Compound, Space group, System, Functional, Result, measured
Fe2PtPd, P4/mmm, spins ferromagnetic, PBE, volume 14.0 Å³/atom, -
W6PtAl, Pm-3, -, PBE, density of states within about 0.2 eV of the Fermi level 0.432 states/eV per atom, -
trigonal C3GeSi3Sn, P3m1, -, LDA, density of states within about 0.2 eV of the Fermi level 0.224 states/eV per atom, -
BrCdI, -, "2D form, isotropic in-plane strain of +0.8%", PBEsol, calculated band gap 2.59 eV, -
monoclinic BaEuNi4P4, C2/m, -, PBEsol, density of states within about 0.2 eV of the Fermi level 0.881 states/eV per atom; spin polarisation near the Fermi level 17.17 %; largest spin moment on one atom 6.491 μB, -
FeSi2, P4/mmm, -, LAK, density of states within about 0.2 eV of the Fermi level 0.312 states/eV per atom; mean Fermi velocity 2.726 10⁵ m/s, -
hexagonal MoNbS4, P-6m2, -, r2SCAN, density of states within about 0.2 eV of the Fermi level 0.447 states/eV per atom, -
orthorhombic Li2ScTa, Pmm2, uniaxial strain ε = +0.75% along [100], r2SCAN, mean Fermi velocity 3.568 10⁵ m/s, -
cubic Mg2PdPt, Fm-3m, -, rSCAN, volume 15.5 Å³/atom, -
BiClO, -, 2D form, PBEsol, mean in-plane Young's modulus of the sheet 90.60 N/m, -
monoclinic ordered K0.5Li0.5HTe, Pm, uniaxial strain ε = +0.8% along [001], optB88-vdW, hole mass (harmonic mean over directions) 0.796 m_e, -
cubic CsGeI3, Pm-3m, -, r2SCAN, lattice constant a 5.928 Å; density 4.673 g/cm³; mean distance to the nearest neighbour 3.210 Å, "a = 6.05 Å (cubic perovskite, 573 K)"